DFT results

- (2×1)-reconstructed Si(100) carrying one Br on every dimer atom, etch step (*Si)2(*SiBr)SiBr + HBr(g) → (*Si)(*SiBr)SiBr2 + *SiH (HBr breaking the Si-Si back bond), 1.18 nm^2 surface supercell: RPBE//r²SCAN+rVV10 (remark: not checked against measurements) energy of adsorption before the reaction step (negative if bound) 0.09 eV, lowest reaction energy found among the sites, separated reactants to product 1.52 eV
- amorphous InGaZnO4, O atom (of a hydroxyl; neighbours Ga at 1.98 Å (which has 5 O), In at 2.14 Å (6 O); H at 0.988 Å; 0.99 Å from the defect) at interstitial H (charge -1; as a hydroxyl; nearest metals Ga at 2.5 Å, In at 2.6 Å, Zn at 2.8 Å, Zn at 2.9 Å and In at 3.1 Å): HSE06 on r²SCAN geometries (remark: such values missed their lab check; a learned potential made the glass; it may ionize in a larger cell; metals trap two of the electrons, and in HSE06 such forms are almost never as stable as charge +1) ¹⁷O QCC (C_Q) 6.39 MHz, electric-field-gradient (EFG) asymmetry η 0.62
- amorphous InGaZnO_x (In/Ga/Zn molar ratio 1/1/2), In atom (with a share of the trapped electrons; neighbours O at 2.16, 2.19 and 2.20 Å; nearest metal Zn at 2.75 Å; 3.31 Å from the defect) at interstitial H (charge -1; as a hydroxyl; nearest metals Zn at 2.4 Å, Zn at 2.5 Å, Zn at 2.6 Å, In at 2.8 Å and Zn at 3.1 Å): r²SCAN ΔSCF (remark: not checked against measurements; a learned potential made the glass; it may ionize in a larger cell; metals trap two of the electrons, and in HSE06 such forms are almost never as stable as charge +1; without the cell's charged background, about 0.2 eV higher per unit of positive charge) indium 3d core-level binding energy minus its mean value in the film without defects -1.05 eV
- Hf in place of one Si atom in the top plane of the Si-terminated MnP-type RhSi(011) surface, lattice parameters b < a < c: rev-vdW-DF2 (remark: this method missed its lab check on pure metals; reference state: a whole plane shifted sideways, so it may depend on the slab's size) solute segregation energy (zero at the corresponding site 4.2 Å deep, negative where this site is more stable) -0.67 eV
- NH* → H* + N* on the Si-terminated C49-TiSi<sub>2</sub>(021) surface (a < c < b): RPBE//rev-vdW-DF2 activation energy from the adsorbed reactant 1.36 eV
- amorphous ZrO2 on amorphous Al2O3, Al atom (bonded to 5 O at 1.78 to 1.97 Å; 1.7 Å from the defect's centre; 3.0 Å into the amorphous Al2O3 from the interface) at an O vacancy (charge +2; 3.1 Å into the amorphous Al2O3 from the interface) in a stack: r²SCAN ΔSCF on HSE06 geometries (remark: atoms' shifts narrowly missed their lab check; one small model of the interface; includes a wider rearrangement of the stack; atoms move off their sites; the defect has rebonded away from its first site; the frozen core made Al's shifts 12% off in test molecules) defect-induced shift in the Al 2p binding energy of the same atom 1.10 eV
- surface reaction IrF<sub>5</sub>(ads) + AlH<sub>3</sub>F(ads) → IrHF<sub>5</sub>(ads) + AlH<sub>2</sub>F(ads) on Ir(111): rev-vdW-DF2 (remark: this method missed its lab check; a bond is so stretched that an adsorbate may be little more than its pieces; the barrier may be far too high, as the path may not begin at the reactant's lowest pose; no saddle, and the path may rise further) peak energy of the proposed reaction pathway with respect to the separately adsorbed reactants 2.29 eV
- amorphous SiO2 with 4.1 OH per nm², reaction [C4H12NSi]* + Mo(CO)6 → [C4H12NSi]Mo(CO)5* + CO at a full inhibitor layer of bis(dimethylamino)dimethylsilane (bound by SiMe2(NMe2)2 + H* → SiC4H12N* + C2H7N; 2.1 per nm²), 1.45 nm² cell, gas at 10 Pa: transition-state theory on ωB97M-V//r²SCAN+rVV10 (remark: not checked against measurements; one patch of a glass that a learned potential made; the slab has a lower form; with estimated vibrations) log10(k/s⁻¹) from the adsorbed state at 250 °C -3.6
- gaseous InCl2(hfac), hfac: hexafluoroacetylacetonato: PBE0-D3(BJ) distance from the central In to the ligand Cl atom 2.294 Å, distance from the central In to the ligand O atom 2.125 Å, intrinsic atomic orbital charge on the central In 1.16 e, Bader charge of the central In atom 1.80 e
- monoclinic (P21/c) HfO2 with Mn on 9.38% of the cation sites and compensating vacancies on 4.69% of the O sites, stress-free, one quasi-random Hf29Mn3O61 cell: r²SCAN+rVV10 monoclinic angle β 99.1 deg, volume/cation 34.25 Å³, spin-only net moment per cell, calculation started from ferromagnetic alignment 15 Bohr magnetons
- a-In-Zn-O (cation ratio In:Zn = 1:1), Zn atom (with a share of the trapped electrons; neighbours O at 2.00, 2.01 and 2.04 Å; nearest metal Zn at 2.59 Å; 1.8 Å from the defect) at an O vacancy (charge 0; the missing O was bonded to 1 In and 3 Zn; nearest metals Zn at 1.4 Å, Zn at 1.8 Å, Zn at 1.9 Å, In at 2.3 Å and Zn at 3.0 Å): r²SCAN ΔSCF (remark: not checked against measurements; a learned potential made the glass) zinc 2p core-level binding energy minus its mean value in the film without defects 0.17 eV
- bare RuAl(110) surface, surface Ru atom (bonded to 6 Al and 4 Ru, and to Cl and W of the adsorbate; 0.2 Å above the adsorbate-free surface's top heavy atom; one of 2 alike) beside intact adsorbed WOCl4, coverage = 1.00/nm2: r²SCAN ΔSCF on r²SCAN+rVV10 geometries (remark: its lab check passed, but had no case like this; at best metastable, as a reacted form is lower) Ru 3d5/2 chemical shift referenced to the substrate's own Ru 3d5/2 line 0.27 eV, initial-state contribution to the Ru 3d5/2 core-level shift relative to the substrate peak 0.37 eV, relaxation contribution to the Ru 3d5/2 chemical shift with respect to the substrate peak -0.10 eV